Computed values

Within LDA, a sheet of Sn2ZrPtS4Se4 (remark: doubtful: it includes the strain energy of another functional's geometry) is found to have an E_mix (reference: SnPtS₂Se₂ and SnZrS₂Se₂ sheets of the same type) of 35.03 meV/atom.